compound, space group, case, functional, result
La2PdCu3Sn4, C222, "germanium substitutional on tin (site 2 of 3), 1 of 12 replaced", PBEsol, N(E) within ~0.4 eV of EF 0.437 states/eV per atom
TaWSi4, P4/mmm, "(101) surface plane, thickness t = 12.0 Å", SOGGA, work function 4.99 eV
Ti5AlSb2, C2/c, "neutral titanium on the aluminum site, cell size N_atoms = 32", PBEsol, N(E) within ~0.4 eV of EF 1.058 states/eV per atom
Sc3PtGa2Al3, P-62m, "(10-10) surface plane, thickness t = 11.5 Å", HSE12, work function 3.83 eV
GdNbO4, C2/c, "(010) surface, 11.0 Å film", PET-OMat-S (machine-learned potential), γ_surf 0.91 J m-2
Hf5C3Sn2, C2/m, -, r2SCAN, length of lattice vector a 5.767 Å; lattice parameter b 3.330 Å; unit-cell edge length c 17.14 Å
YIr2P2, P4/nmm, -, PBEsol, N(E) within ~0.2 eV of EF 0.358 states/eV per atom
ordered Zn0.5Cd0.5SnO3, R32, -, PBEsol+U, mh* (harmonic average over directions) 1.838 m0